At the AM05 level, As1 Au1 O5 Zr1 in C2/c shows a conduction-band effective mass of 0.74 m_0.
According to LDA, Br1 Cl2 K1 in R-3m has a conduction-band effective mass of 0.99 m_0.
At the PBEsol level, Cl8 Pb3 Sn1 in Cm shows a conduction-band effective mass of 0.60 m_0.
At the PBEsol level, Be1 Cd1 P4 Sn2 in I-4 (remark: doubtful) shows a conduction-band effective mass of 0.12 m_0.
According to HISS, Cd2 Hg2 Mg1 Se5 in I-4m2 has a conduction-band effective mass of 0.11 m_0.
According to optB86b-vdW, Ca1 Hf1 K2 S4 in P2/m has a conduction-band effective mass of 0.56 m_0.
According to SOGGA, B1 F1 Se1 in P3m1 (remark: doubtful) has a conduction-band effective mass of 0.38 m_0.
At the MS2 level, Be1 Cd4 Se5 in I-4 shows a conduction-band effective mass of 0.12 m_0.
According to HISS, K2Li2SeTe in P4mm has a conduction-band effective mass of 0.29 m_0.
According to PBEsol, Hf1 In1 Li1 Pt1 in F-43m has a conduction-band effective mass of 1.28 m_0.
At the r²SCAN level, Ga1 Li2 Sc1 Te4 in I-4 shows a conduction-band effective mass of 0.62 m_0.
At the SOGGA level, Ge1 O8 Si2 Sn1 in P2/m shows a conduction-band effective mass of 0.30 m_0.
According to r²SCAN, B2 Ca1 S4 in Cccm has a conduction-band effective mass of 0.59 m_0.
At the PBEsol level, Be2Mg2OTe3 in P-4m2 shows a conduction-band effective mass of 0.31 m_0.
According to PBEsol, Fr4Ag3AuS4 in C2/m has a conduction-band effective mass of 0.34 m_0.
According to r²SCAN+rVV10, Na1 Rb1 Te1 in F-43m has a conduction-band effective mass of 0.28 m_0.
According to r²SCAN+D4, As2 O1 Se2 in P2<sub>1</sub> has a conduction-band effective mass of 0.20 m_0.
According to PBEsol, Ta2Nb2Co4Si3Ge in I-42m has a conduction-band effective mass of 0.23 m_0.
According to mTASK, Ba1 N2 Ti1 in P4/nmm has a conduction-band effective mass of 0.32 m_0.
According to r²SCAN, Zn2Cd4SeTe5 in P3m1 has a conduction-band effective mass of 0.10 m_0.
At the PBEsol level, RbAlCl6 in P1 (remark: doubtful) shows a conduction-band effective mass of 3.45 m_0.
According to mTASK, Al2 Se3 Sr1 Te1 in Aem2 has a conduction-band effective mass of 0.42 m_0.
According to r²SCAN, Ga1 Hg1 In1 Te4 in I-4 has a conduction-band effective mass of 0.11 m_0.
At the HSE06 level, Mg2CdZnSe4 in I-42m shows a conduction-band effective mass of 0.17 m_0.
According to r²SCAN, Sc2 Se2 Te1 in Immm has a conduction-band effective mass of 0.59 m_0.
At the PBEsol level, F8 Na6 Sr1 in R-3 shows a conduction-band effective mass of 0.56 m_0.
At the TM level, Sn2PAs in R3m shows a conduction-band effective mass of 0.37 m_0.
At the PBEsol level, Br2 Cl1 In1 Sr1 in P2<sub>1</sub>/m shows a conduction-band effective mass of 0.95 m_0.
According to PBEsol, Se1 Sr3 Te2 in P-3m1 has a conduction-band effective mass of 0.35 m_0.
According to LDA, Cd1 Mg2 Te6 Zn3 in P3m1 has a conduction-band effective mass of 0.10 m_0.
At the TASK level, Cl1 F1 K2 in R-3m shows a conduction-band effective mass of 0.55 m_0.
At the TASK level, As4 Cs1 H4 Rb3 in P1 shows a conduction-band effective mass of 0.72 m_0.